formula & system & method & calculated band gap [eV] \\
\hline
ZrS2 & sheet, two layers, turned 180°, S over S & HSEsol & 1.7 \\